Simulation summary

Task: estimate the transition-state theory on rev-vdW-DF2//r2SCAN+rVV10 result for (dimethylamino)trimethylsilane adsorbed on GaN(0001), with OH on three in four of the top Ga atoms and H2O on the rest (1.05 nm² cell, gas at 10 Pa) (remark: not checked against measurements; the polar slab has an unscreened field; the slab has a lower form).
Answer: lg θeq for molecular adsorption at 250 °C, with no reactions considered -9.0

Task: estimate the HSE06 result for B on Si's site next to F on O's site in alpha-quartz SiO2 (P3221) (charge -1, spin 1/2, about C1 symmetry, nucleus: O with 2 Si at 1.61 Å, 3.91 Å from the atom with the most spin) (remark: this charge is never the stable one).
Answer: PAW-sphere p spin population of the atom 0.002 electrons